Calculated properties

on Ir(211), the step Ir(cyclo-C(CHCH₃)CHCHCHCH)(a) → Ir(a) + cyclo-C(CHCH₃)CHCHCHCH(a); harmonic transition-state theory on RPBE//rev-vdW-DF2 (remark: the saddle has no imaginary mode on a rigid slab); log10 kf(200 °C) in s⁻¹: 0.1; log10 kf(300 °C) in s⁻¹: 2.3; log10 kf(400 °C) in s⁻¹: 3.9; base-10 logarithm of the per-site reverse rate constant in s⁻¹ at 300 °C and unit coverages: 6.5
tetragonal HfO₂, iron interstitial; r2SCAN with HSE06 band edges (remark: a lower state may be missing); ZPL (e⁻ capture at q = +3): 3.59 eV; structural relaxation energy after a defect of charge +3 captures an electron: 1.06 eV; average phonon energy for electron capture in charge state +3: 65 meV; lower limit of the Huang-Rhys parameter for electron capture at q = +3: 16.3; classical barrier for nonradiative electron capture in the +3 charge state: 1.51 eV; free-to-bound emission linewidth at 300 K (electron capture in charge state +3): 0.67 eV
reaction WCl₅(g) + 9/4 Si₂H₆(g) → WSi₂(s) + 5/2 SiCl₂(g) + 27/4 H₂(g), per WCl₅ consumed; r2SCAN+rVV10//rev-vdW-DF2 (remark: this method missed its lab check, putting depositions too far uphill); reaction energy (electronic): -0.66 eV; Gibbs free energy change at 200 °C for gaseous reactants and products each at 1 bar: -4.26 eV; Gibbs free energy change at 300 °C for gaseous reactants and products each at 1 bar: -4.92 eV; Gibbs free energy change at 400 °C for gaseous reactants and products each at 1 bar: -5.60 eV
wurtzite AlN with Mg on 16.7% of the cation sites and Ti on 16.7% of the cation sites, stress-free, one quasi-random Al32Mg8Ti8N48 cell, uniform polarization reversal through the layered hexagonal structure; r2SCAN (remark: not checked against measurements); activation barrier for ferroelectric switching: 100.5 meV per formula unit; energy of the switched state relative to the initial state, with the dopant sites unchanged: -1.1 meV per formula unit; Psp (half the switching charge along c): 124.5 μC/cm²
gas-phase dissociation Co(CO)(NO)(SMe2) → Co(NO)(SMe2) + CO; ωB97M-V//ωB97X-D3(BJ) (remark: not checked against measurements; far from the other functionals; spin-contaminated); bond strength (BDE, 0 K): 1.29 eV
amorphous In-Ga-O with In:Ga = 3:1, O atom (bonded to 1 In and 2 Ga; to 2 In and 2 Ga without the defect; 2.57 Å from the defect) at an O vacancy holding one H (charge +1; as H on metal; the missing O was bonded to 1 In and 2 Ga; nearest metals Ga at 1.7 Å, In at 2.2 Å, Ga at 2.4 Å, Ga at 2.7 Å and Ga at 3.5 Å); HSE06 on r2SCAN geometries (remark: such values missed their lab check; a learned potential made the glass); ¹⁷O quadrupolar coupling constant C_Q: 5.51 MHz
second transition state in the aqueous cleavage of the Ga-O bond of Ga(OH)2(H2O)-OZn(OH)(H2O)2 (a cluster model of an oxide of In, Ga, Zn or Sn, such as IGZO or ITO) by F⁻, 3 further explicit waters, etchant at 1 mol/L, a path on which the metal first binds the new group; at this point: Ga-O breaks; ωB97M-V/SMD//B3LYP-D4; bond order (Wiberg) of the Ga–O linkage to the departing fragment: 0.11; IAO charge on the central Ga atom: 1.36 e; q_IAO(leaving O): -1.03 e
amorphous Si3N4 with 4.3 NH2 and 4.3 NH per nm², reaction [C11H19O2]* + HfCl4 → Cl* + [C11H19O2]HfCl3 at a full inhibitor layer of 2,2,6,6-tetramethyl-3,5-heptanedione (enol) (bound by Hthd + NH2* → C11H19O2* + NH3; 1.7 per nm²), less one molecule per cell,, 1.16 nm² cell, gas at 10 Pa; transition-state theory on ωB97M-V//r2SCAN+rVV10 (remark: not checked against measurements; its edge-sharing tetrahedra may be unusually reactive; one patch of a glass that a learned potential made; the reference layer relaxed to a lower form; the slab has a lower form; with estimated vibrations); base-10 logarithm of the per-site net rate in s⁻¹ at 150 °C, assuming no competing reactions: -19.7; base-10 logarithm of the per-site net rate in s⁻¹ at 250 °C, assuming no competing reactions: -13.4; base-10 logarithm of the per-site net rate in s⁻¹ at 350 °C, assuming no competing reactions: -9.1
Sb on Sn's site in free-standing monolayer SnO; HSE06 (remark: not checked against measurements); formation energy of the neutral defect relative to solid Sb and α-Sn: 1.75 eV
S at the Σ7 (321)[-111] symmetric tilt grain boundary in fcc Rh, substituting for Rh, 3.7 solute atoms per nm²; r2SCAN (remark: the solute changed the boundary's structure); shortest S–Rh interatomic distance: 2.23 Å; sulfur solute charge by Bader partitioning: -0.33 e; solute-induced expansion normal to the boundary (relative to the clean boundary): -0.03 Å
Ti₃B₄ [Immm]; PBEsol (remark: not checked against measurements); ballistic-limit conductance per cross-sectional area, current crossing the (001) plane: 0.414 ×10¹⁵ S/m²; ballistic-limit conductance per cross-sectional area, current crossing the (100) plane: 0.731 ×10¹⁵ S/m²; ballistic-limit conductance per cross-sectional area, current crossing the (010) plane: 0.431 ×10¹⁵ S/m²; ballistic-limit conductance per cross-sectional area, current crossing the (110) plane: 0.630 ×10¹⁵ S/m²; ballistic-limit conductance per cross-sectional area, current crossing the (101) plane: 0.721 ×10¹⁵ S/m²; ballistic-limit conductance per cross-sectional area, current crossing the (011) plane: 0.435 ×10¹⁵ S/m²
the reaction 31 Ni(CH2CHCH2)Cp(g) + 6 Si2Cl6(g) + 18 H2(g) → Ni31Si12(s) + 31 CpH(g) + 31 CH2CCH2(g) + 36 HCl(g); ωB97M-V with measured sublimation enthalpies and rev-vdW-DF2's formation energy of the solid (remark: this method missed its lab check); enthalpy of reaction at 298 K: 11.21 eV